First-principles data

[r2SCAN] 2H-silicon carbide in P63mc: c_V(298 K) = 0.661 J/g·K
[r²SCAN+rVV10] Rb4In2S5 in P-1: c_V(298 K) = 0.355 J/g·K
[r²SCAN+U] CoAl4B2O10 in P21/c: c_V(298 K) = 0.726 J/g·K
[r²SCAN+rVV10] ZnIn2Se2S2 in P1: c_V(298 K) = 0.315 J/g·K
[r²SCAN+U] LaMn3Ga4O12 in Im-3: c_V(298 K) = 0.487 J/g·K
[r2SCAN] aluminum vanadate in Cmcm: c_V(298 K) = 0.712 J/g·K
[r2SCAN] YAg2InO4 in P-3m1: c_V(298 K) = 0.342 J/g·K
[r2SCAN] sodium metasilicate in Cmc21: c_V(298 K) = 0.890 J/g·K